{"formula": "GeNF", "sg": "P-3m1, No. 164", "xc": "vdW-DF-cx", "formation energy per atom [eV per atom]": -1.0}
{"formula": "Li₂CO₃·H₂O", "sg": "P2₁/c, No. 14", "xc": "HSE06+D3", "formation energy per atom [eV per atom]": -1.7}
{"formula": "GaKTe₂", "sg": "C2/c, No. 15", "xc": "r²SCAN+rVV10", "formation energy per atom [eV per atom]": -0.8}
{"formula": "Sn₂PdCdO₇", "sg": "Cmcm, No. 63", "xc": "r²SCAN+rVV10", "formation energy per atom [eV per atom]": -1.4}
{"formula": "ThPtLaN₃", "sg": "P-1, No. 2", "xc": "r²SCAN", "formation energy per atom [eV per atom]": -1.3}
{"formula": "Tl2LaCl5", "sg": "Pnma", "xc": "r²SCAN+rVV10", "formation energy per atom [eV per atom]": -2.1}
{"formula": "Al₃FeLa₄O₁₂", "sg": "R-3c, No. 167", "xc": "r²SCAN+U", "formation energy per atom [eV per atom]": -3.5}
{"formula": "gallium orthovanadate (GaVO₄)", "sg": "I-4, No. 82", "xc": "r²SCAN", "formation energy per atom [eV per atom]": -2.3}
{"formula": "V₈Hf₃CuO₂₄", "sg": "P-1, No. 2", "xc": "PBE0", "formation energy per atom [eV per atom]": -2.7}
{"formula": "Al₂Be₃ZnAg₂Te₈", "sg": "P-4, No. 81", "xc": "r²SCAN+rVV10", "formation energy per atom [eV per atom]": -0.4}
{"formula": "Sc5PdGe2", "sg": "Cmcm", "xc": "revTPSS", "formation energy per atom [eV per atom]": -0.8}
{"formula": "HfTeS", "sg": "Pnma", "xc": "r²SCAN", "formation energy per atom [eV per atom]": -1.2}
{"formula": "HfBe₄PbO₇", "sg": "F-43m, No. 216", "xc": "r²SCAN", "formation energy per atom [eV per atom]": -2.9}
{"formula": "Be₂CaSb₂", "sg": "P-3m1, No. 164", "xc": "r²SCAN+rVV10", "formation energy per atom [eV per atom]": -0.4}
{"formula": "BaSc8Sn2Te8", "sg": "P2/m", "xc": "r²SCAN", "formation energy per atom [eV per atom]": -1.3}
{"formula": "1T-TiS2", "sg": "P-3m1", "experiment": "formation enthalpy -407.1 kJ/mol (hexagonal, 298 K)", "xc": "r²SCAN+rVV10", "formation energy per atom [eV per atom]": -1.5}